DFT results

Q: What does r2SCAN ΔSCF on r2SCAN+rVV10 geometries give for a surface Al atom (bonded to 6 O; 0.9 Å below the surface's top heavy atom; one of 7 alike) of hydroxylated α-Al2O3(0001), with 15.3 bridging OH per nm² (remark: its calibration, in a metal, may not carry over)?
A: The Al 2p3/2 core-electron binding energy (CEBE) relative to vacuum after calibration to a single measured line is 77.47 eV.